With r2SCAN, we obtain for Cs2PbHgF6 (Fm-3m) a heat of formation of -2.45 eV atom⁻¹. Calculations on zirconium titanate (P2_1/c) with r2SCAN yield a heat of formation of -3.47 eV atom⁻¹. Experimentally, ZrTiO4 (Pbcn) has a formation enthalpy of -2024.1 kJ/mol (298 K). With r2SCAN, we obtain for CuAg6 (I4/mmm) a heat of formation of 0.04 eV atom⁻¹. Calculations on C16H17ClO6 (C2) with r2SCAN+rVV10 yield a heat of formation of -0.34 eV atom⁻¹. Calculations on SrLaY2S4 (P2/m) with r2SCAN yield a heat of formation of -2.33 eV atom⁻¹. With r2SCAN, we obtain for Ba2PdCu3Ge4 (P-4m2) a heat of formation of -0.39 eV atom⁻¹. Calculations on K2AgNiBr6 (I4/m) with r2SCAN+U+rVV10 yield a heat of formation of -1.06 eV atom⁻¹. With r2SCAN, we obtain for CoNi (Pmma) a heat of formation of -0.02 eV atom⁻¹. With r2SCAN+rVV10, we obtain for La2SnI8 (C2/m) a heat of formation of -1.41 eV atom⁻¹. Calculations on Cs2Pu2F7 (Cmmm) with r2SCAN+U yield a heat of formation of -3.57 eV atom⁻¹. With r2SCAN+U+rVV10, we obtain for CsMnTiBr6 (C2) a heat of formation of -1.50 eV atom⁻¹. Calculations on Cr2CoP3 (Pm) with r2SCAN yield a heat of formation of -0.51 eV atom⁻¹. Calculations on ScZn2Ge (P4/mmm) with r2SCAN yield a heat of formation of -0.44 eV atom⁻¹. With r2SCAN, we obtain for La3RhPt8 (R-3m) a heat of formation of -0.98 eV atom⁻¹. With r2SCAN+U, we obtain for Na2LiNpI6 (R3) a heat of formation of -1.43 eV atom⁻¹. Calculations on Sc2Pd12Ge7 (P-6) with r2SCAN yield a heat of formation of -0.63 eV atom⁻¹.